| formula | symmetry | case | theory | remark | lattice thermal conductivity at 200 K [W/(m K)] | lattice thermal conductivity at 400 K [W/(m K)] | lattice thermal conductivity at 600 K [W/(m K)] |
|---|---|---|---|---|---|---|---|
| α-gallium nitride | - | sulfur atom occupying a nitrogen lattice site, direction-averaged, q = +1, n_def = 1e20 cm⁻³, carrier-phonon scattering not included | HSE06 (partly with r2SCAN force constants) + T-matrix and Boltzmann transport | the same calculation in r2SCAN missed its lab check on dopants that give free carriers; the defect's scattering is probably a little low | 254 | 121 | 81.2 |
| 4H-silicon carbide | - | hafnium atom occupying a silicon lattice site, polytype 4H, quasicubic silicon site, 1×10^20 charge-neutral defects per cm³, mean over all directions | r2SCAN + T-matrix and Boltzmann transport | this method missed its lab check | 181 | 109 | 79.9 |
| alpha-gallium oxide | R3̄c, No. 167 | gallium vacancies, direction-averaged, q = -3, n_def = 1e20 cm⁻³, carrier-phonon scattering not included | PBEsol (partly with r2SCAN force constants) + T-matrix and Boltzmann transport | the same calculation in r2SCAN missed its lab check on dopants that give free carriers; the defect's scattering is probably a little low; the change in the bonds probably reaches beyond the atoms calculated; a lower structure may have been missed; this charge state may not be the stable one | 18.9 | 9.37 | 6.43 |
| zinc-blende boron nitride | - | fluorine at an interstitial site, 1E20 defects/cc, defect charge +1, free-carrier scattering off | PBEsol (partly with r2SCAN force constants) + T-matrix and Boltzmann transport | the same calculation in r2SCAN missed its lab check on dopants that give free carriers; the defect's scattering is probably a little low; from a small supercell, whose images affect the defect strongly | 815 | 380 | 298 |
| zinc-blende Ge₀.₅Si₀.₅ | - | bromine atom occupying a germanium lattice site, modeled as ordered, q = +1 defects at 1E20/cm³, no phonon scattering by electrons or holes | PBEsol (partly with r2SCAN force constants) + T-matrix and Boltzmann transport | the same calculation in r2SCAN missed its lab check on dopants that give free carriers; rough, as its electronic state depends on the k-points; the real, disordered material conducts heat much less well | 46.0 | 26.9 | 20.1 |
| cubic BAs | F-43m | Si on As's site, charge -1, no free-carrier scattering, 1e20 defects/cm³ | PBEsol (partly with r2SCAN force constants) + T-matrix and Boltzmann transport | the same calculation in r2SCAN missed its lab check on dopants that give free carriers | 345 | 206 | 155 |
| wurtzite zinc oxide | P6₃mc, No. 186 | molybdenum atom occupying a zinc lattice site, direction-averaged, q = +4, n_def = 1e20 cm⁻³, carrier-phonon scattering not included | HSE06 (partly with r2SCAN force constants) + T-matrix and Boltzmann transport | the same calculation in r2SCAN missed its lab check on dopants that give free carriers; the defect's scattering is probably a little low; the change in the bonds probably reaches beyond the atoms calculated; rough, as an atom is too loosely held to be harmonic | 24.8 | 15.2 | 11.1 |
| zinc-blende indium arsenide | F4̄3m, No. 216 | aluminum atom occupying an indium lattice site, defect conc. 1E20/cm³, charge 0 | r2SCAN + T-matrix and Boltzmann transport | this method missed its lab check; the host's gap nearly or wholly closes in this functional | 27.1 | 13.6 | 8.67 |
| wurtzite AlN | P63mc | V on Al's site, charge +2, no free-carrier scattering, 1e20 defects/cm³, averaged over directions | r2SCAN + T-matrix and Boltzmann transport | this method missed its lab check on dopants that give free carriers; the defect's scattering is probably a little low | 355 | 155 | 102 |
| tetragonal rutile tin dioxide | - | germanium atom occupying a tin lattice site, neutral defects, 1 × 10²⁰ cm⁻³, directionally averaged | PBEsol (partly with r2SCAN force constants) + T-matrix and Boltzmann transport | the same calculation in r2SCAN missed its lab check | 55.6 | 25.2 | 16.1 |
| baddeleyite-type hafnium oxide | - | carbon atom occupying a hafnium lattice site, 1×10²⁰ cm⁻³ neutral defects, carbon relaxed off-site into a vacancy–interstitial-like configuration, averaged over crystal directions | HSE06 (partly with r2SCAN force constants) + T-matrix and Boltzmann transport | the same calculation in r2SCAN missed its lab check; the host's anharmonic force constants fit less well than usual | 13.1 | 7.48 | 5.43 |
| MgO | Fm-3m | Pt on Mg's site, neutral, 2 unpaired electrons, 1e20 defects/cm³ | r2SCAN + T-matrix and Boltzmann transport | this method missed its lab check; leaves out scattering by the defect's spin or reorientation | 50.4 | 29.1 | 19.6 |
| zinc-blende BP | F-43m | Si on P's site, charge -1, no free-carrier scattering, 1e20 defects/cm³ | PBEsol (partly with r2SCAN force constants) + T-matrix and Boltzmann transport | the same calculation in r2SCAN missed its lab check on dopants that give free carriers; the change in the bonds probably reaches beyond the atoms calculated | 859 | 310 | 189 |
| cubic diamond (carbon) | - | molybdenum at a substitutional site, neutral defect with 2 unpaired electrons, concentration 1 × 10²⁰ cm⁻³ | PBEsol (partly with r2SCAN force constants) + T-matrix and Boltzmann transport | the same calculation in r2SCAN missed its lab check; leaves out scattering by the defect's spin or reorientation; from a small supercell, whose images affect the defect strongly | 644 | 435 | 389 |
| zinc-blende aluminum arsenide | F4̄3m, No. 216 | beryllium atom occupying an aluminum lattice site, 1E20 defects/cc, defect charge -1, free-carrier scattering off | r2SCAN + T-matrix and Boltzmann transport | this method missed its lab check on dopants that give free carriers; the defect's scattering is probably a little low | 117 | 56.4 | 35.6 |
| ZnInGaO₄ (indium gallium zinc oxide) | R3m, No. 160 | lithium atom occupying a gallium lattice site, modeled as ordered, 1 x 10^20 defects per cm^3 of charge -2, ignoring phonon scattering by free carriers, mean over all directions | PBEsol (partly with r2SCAN force constants) + T-matrix and Boltzmann transport | the same calculation in r2SCAN missed its lab check on dopants that give free carriers; the defect's scattering is probably a little low; the real, disordered material conducts heat much less well | 32.2 | 14.4 | 9.27 |
| bixbyite indium oxide | Ia3̄, No. 206 | iron at an interstitial site, 1 × 10^20 defects per cm^3, each with charge +2 and 4 unpaired electrons, no phonon scattering by free carriers | HSE06 (partly with r2SCAN force constants) + T-matrix and Boltzmann transport | the same calculation in r2SCAN missed its lab check on dopants that give free carriers; the defect's scattering is probably a little low; leaves out scattering by the defect's spin or reorientation; may not be converged in the phonon mesh; rough, as an atom is too loosely held to be harmonic; rough, as it relaxed to another structure than r2SCAN's; that move may be an artifact of one k-point | 9.48 | 5.78 | 4.42 |
| zinc-blende InP | F-43m | Cu on In's site, charge -2, no free-carrier scattering, 1e20 defects/cm³ | HSE06 (partly with r2SCAN force constants) + T-matrix and Boltzmann transport | the same calculation in r2SCAN missed its lab check on dopants that give free carriers; the defect's scattering is probably a little low; the change in the bonds probably reaches beyond the atoms calculated | 65.4 | 33.8 | 21.9 |
| ZB gallium arsenide | - | manganese atom occupying a gallium lattice site, 1 × 10^20 defects per cm^3, each with charge -1 and 5 unpaired electrons, no phonon scattering by free carriers | PBEsol (partly with r2SCAN force constants) + T-matrix and Boltzmann transport | the same calculation in r2SCAN missed its lab check on dopants that give free carriers; the defect's scattering is probably a little low; leaves out scattering by the defect's spin or reorientation | 37.3 | 19.5 | 13.1 |
| zinc-blende gallium phosphide | F4̄3m, No. 216 | sulfur atom occupying a phosphorus lattice site, 1E20 defects/cc, defect charge +1, free-carrier scattering off | HSE06 (partly with r2SCAN force constants) + T-matrix and Boltzmann transport | the same calculation in r2SCAN missed its lab check on dopants that give free carriers; the defect's scattering is probably a little low | 134 | 64.2 | 41.1 |
| α-alumina | - | germanium atom occupying an aluminum lattice site, direction-averaged, q = -1, n_def = 1e20 cm⁻³, carrier-phonon scattering not included | r2SCAN + T-matrix and Boltzmann transport | this method missed its lab check on dopants that give free carriers; the defect's scattering is probably a little low | 46.3 | 21.3 | 14.6 |
| silicon-I | - | beryllium at a substitutional site, 1E20 defects/cc, defect charge -2, free-carrier scattering off | PBEsol (partly with r2SCAN force constants) + T-matrix and Boltzmann transport | the same calculation in r2SCAN missed its lab check on dopants that give free carriers | 178 | 78.0 | 49.6 |
| zinc-blende aluminum phosphide | F4̄3m, No. 216 | phosphorus vacancies, 1E20 defects/cc, defect charge +1, free-carrier scattering off | PBEsol (partly with r2SCAN force constants) + T-matrix and Boltzmann transport | the same calculation in r2SCAN missed its lab check on dopants that give free carriers; the defect's scattering is probably a little low; a lower structure may have been missed; this charge state may not be the stable one; rough, as an atom is too loosely held to be harmonic | 38.4 | 23.4 | 17.2 |